Simulation summary

The Mg_Si-H_i associate in α-quartz SiO2 (q = -1, point group C1) was studied in PBEsol at r2SCAN's lattice, where its H–O bond length at the defect (72-site supercell, single k-point) equals 1.007 Å and its hydrogen–oxygen contact distance to the closest acceptor in front of the defect's H (supercell of 72 sites, single-k-point sampling) equals 1.827 Å.